DFT results

r²SCAN gives KCdZn₂B₂O₆F in P-31c, trigonal (at T = 300 K) a 100 × κC/(κP + κC) of 23.
r²SCAN gives Cu2(OH)3Cl in Pnma (at 300 K) a 100 × κC/(κP + κC) of 8.